Computed values

With hybrid DFT (HSE06), we obtain for a H interstitial defect adjacent to C on the Si site in beta-Si₃N₄ (spin-polarized, total moment 0 μB at charge state +1 and 1 μB at charge state 0) (remark: one charge is never the lowest (negative U); one vibration describes it poorly; such barriers missed their lab check, and real ones can be far lower) an electron capture barrier from Marcus theory (initial charge state +1) of 0.67 eV, a classical hole capture barrier at charge 0 from the configuration coordinate diagram of 1.73 eV and a Marcus-theory energy barrier to hole capture, initial charge 0 of 0.79 eV.
Calculations on F on C's site next to a vacancy of Si in 4H-SiC [P63mc] (on the hexagonal site of C and the quasi-cubic site of Si, net spin 0 μB at charge -1 and 1 μB at charge -2, in a metastable form at charge -2) with hybrid DFT (HSE06) (remark: other motions may carry the capture; such barriers missed their lab check, and real ones can be far lower) yield a Marcus-theory energy barrier to hole capture, initial charge -2 of 2.08 eV.
Calculations on Te on the O site in α-quartz SiO₂ (spin-polarized, total moment 2 μB at charge state +2 and 1 μB at charge state +1, not the lowest-energy structure but a metastable one at charge state +2) with hybrid DFT (HSE06) (remark: the carrier changes its orbital on the way; one vibration describes it poorly; such barriers missed their lab check, and real ones can be far lower) yield an electron capture barrier from Marcus theory (initial charge state +2) of 2.13 eV, a classical hole capture barrier at charge +1 from the configuration coordinate diagram of 0.11 eV and a Marcus-theory energy barrier to hole capture, initial charge +1 of 0.01 eV.
Calculations on a B-vacancy complex in Si (spin-polarized, total moment 0 μB at charge state +1 and 1 μB at charge state 0) with hybrid DFT (HSE06) (remark: such barriers missed their lab check, and real ones can be far lower) yield an electron capture barrier from Marcus theory (initial charge state +1) of 0.63 eV, a classical hole capture barrier at charge 0 from the configuration coordinate diagram of 0.02 eV and a Marcus-theory energy barrier to hole capture, initial charge 0 of 0.00 eV.
With HISS, we obtain for Tc on the Hf site in monoclinic HfO₂ [P2₁/c] (spin-polarized, total moment 2 μB at charge state +1 and 3 μB at charge state 0) (remark: the host also self-traps holes; such barriers missed their lab check, and real ones can be far lower) a Marcus-theory energy barrier to hole capture, initial charge 0 of 0.05 eV.
Calculations on a vacant P site in InP (spin-polarized, total moment 0 μB at charge state +3 and 1 μB at charge state +2) with HISS (remark: one charge is never the lowest (negative U); such barriers missed their lab check, and real ones can be far lower) yield an electron capture barrier from Marcus theory (initial charge state +3) of 0.18 eV, a classical hole capture barrier at charge +2 from the configuration coordinate diagram of 0.01 eV and a Marcus-theory energy barrier to hole capture, initial charge +2 of 0.01 eV.
Calculations on Li on the Zn site in InGaZnO₄ [P2/m] (ordered-cation model, N↑ − N↓ equivalent to 1 μB at q = 0 and 0 μB at q = -1) with DD-r2SCAN (remark: from an extrapolated curve; such barriers missed their lab check, and real ones can be far lower) yield an electron capture barrier from Marcus theory (initial charge state 0) of 0.30 eV, a classical hole capture barrier at charge -1 from the configuration coordinate diagram of 0.00 eV and a Marcus-theory energy barrier to hole capture, initial charge -1 of 0.00 eV.
With HISS, we obtain for a vacant Al site in α-Al₂O₃ [R3̄c] (spin-polarized, total moment 1 μB at charge state -2 and 0 μB at charge state -3) (remark: the carrier changes its orbital on the way; such barriers missed their lab check, and real ones can be far lower) a Marcus-theory energy barrier to hole capture, initial charge -3 of 0.09 eV.
With hybrid DFT (HSE06), we obtain for S on the O site in bixbyite In₂O₃ [Ia3̄] (spin-polarized, total moment 0 μB at charge state +4 and 1 μB at charge state +3, not the lowest-energy structure but a metastable one at charge state +4) (remark: the same atoms are lower as another defect; one charge is never the lowest (negative U); one vibration describes it poorly; the host also self-traps holes; from an extrapolated curve; such barriers missed their lab check, and real ones can be far lower) a Marcus-theory energy barrier to hole capture, initial charge +3 of 0.36 eV.
With DFT (r2SCAN), we obtain for Os on the Ga site in GaN (spin-polarized, total moment 2 μB at charge state +3 and 1 μB at charge state +2) (remark: such barriers missed their lab check, and real ones can be far lower) an electron capture barrier from Marcus theory (initial charge state +3) of 1.76 eV, a classical hole capture barrier at charge +2 from the configuration coordinate diagram of 0.09 eV and a Marcus-theory energy barrier to hole capture, initial charge +2 of 0.09 eV.
With HISS, we obtain for a Rh substitutional in Ge (spin-polarized, total moment 1 μB at charge state 0 and 0 μB at charge state -1) (remark: such barriers missed their lab check, and real ones can be far lower) an electron capture barrier from Marcus theory (initial charge state 0) of 0.10 eV and a Marcus-theory energy barrier to hole capture, initial charge -1 of 0.17 eV.
With DFT (r2SCAN), we obtain for W on Hf's site in HfZrO4 [Pc] (net spin 3 μB at charge -1 and 2 μB at charge -2) (remark: one charge is never the lowest (negative U); the host also self-traps holes; from an extrapolated curve; such barriers missed their lab check, and real ones can be far lower) a Marcus-theory energy barrier to hole capture, initial charge -2 of 2.13 eV.
With DFT (r2SCAN), we obtain for a C interstitial defect in β-Ga₂O₃ [C2/m] (spin-polarized, total moment 1 μB at charge state +3 and 0 μB at charge state +2, not the lowest-energy structure but a metastable one at charge state +2) (remark: one charge is never the lowest (negative U); one vibration describes it poorly; the host also self-traps holes; from an extrapolated curve; such barriers missed their lab check, and real ones can be far lower) a Marcus-theory energy barrier to hole capture, initial charge +2 of 0.02 eV.
With DFT (r2SCAN), we obtain for F on C's site in C [Fd-3m] (net spin 0 μB at charge +1 and 1 μB at charge 0) (remark: such barriers missed their lab check, and real ones can be far lower) a Marcus-theory energy barrier to hole capture, initial charge 0 of 0.97 eV.
With HISS, we obtain for W on the Zr site in monoclinic ZrO₂ [P2₁/c] (spin-polarized, total moment 1 μB at charge state +1 and 2 μB at charge state 0) (remark: such barriers missed their lab check, and real ones can be far lower) an electron capture barrier from Marcus theory (initial charge state +1) of 0.30 eV.